First-principles data

At the PBE level, GeC7 [P-43m] shows a lattice constant a of 3.865 Å.
In experiments on YB4 (phase not stated), the work function is 3.2 eV (1530 to 1890 K, Richardson value, powder cathode on Ta after conditioning, thermionic emission). At the r2SCAN level, a (100) slab of YB4 (yttrium tetraboride) [P4/mbm] (7.1 Å slab) shows a work function of 3.67 eV.
When bulk NaI (rock salt, Fm-3m) is measured, the band gap is 5.9 eV (mostly low-temperature values). At the PBE level, the (110) surface of NaI [Fm-3m] (4.5 Å film) shows a computed band gap of 3.49 eV.
According to WC, a neutral Al vacancy (V_Al) (site 2 of 3) in GaAl3O6 [R3] (40 atoms per supercell) has a net spin moment of the cell of 3 μB and a largest spin moment on one atom of 0.418 μB.
At the r2SCAN level, an ultrathin sheet of AlS (aluminum monosulfide) shows a lattice constant a of 3.578 Å and a height between the outermost atoms of 4.664 Å.
At the PBE+D3(BJ) level, an ultrathin sheet of MoSTe [P3m1] (3L) (remark: doubtful) shows a work function of 3.61 eV.
At the r2SCAN level, neutral Si on the Ge site (Si_Ge) (site 2 of 4) in Si8CGe7 [P1] (32 atoms per supercell) shows a mean outward shift of the defect site's first shell of neighbours of -0.036 Å and a largest shift of a host atom of 0.041 Å.
According to PBE, a neutral Sn vacancy (V_Sn) (4-fold site) in Ge2Si3C3Sn2 [Cm] (30 atoms per supercell) has a density of states within about 0.4 eV of the Fermi level of 0.279 states/eV per atom.
According to PBEsol, a (11-20) slab of omega-phase titanium (4.5 Å slab) has a mean distance to the nearest neighbour of 2.625 Å, a distance between the film's outermost nuclei of 2.331 Å and a shortest distance between two atoms of 2.599 Å.
According to HSE06@PBE, an ultrathin sheet of Ga2TeSe [R3m] (1 monolayer) (remark: doubtful) has an ionization potential of 5.48 eV.
According to PBE, a (100) slab of Pb2SnTiO6 [I4/m] (11.4 Å slab) has an electron affinity of 3.88 eV.
According to PBE, BeZnO2 [I-42d] has a volume of 9.2 Å³/atom.
According to LDA, S at the N position (S_N) in B1 aluminum nitride (sublattice concentration 1/27) (remark: doubtful) has a net spin moment of the cell of 0.000 μB and a largest spin moment on one atom of 0.000 μB.
According to PBEsol, a (100) slab of WGeSi [Cmcm] (9.2 Å slab) has a work function of 4.48 eV.
At the SevenNet-0 (machine-learned potential) level, ZrRuNiSi2 [I-4m2] shows a bulk modulus of 171 GPa.
At the PBE level, TaNbAsP [Cm] shows a bulk modulus of 182 GPa.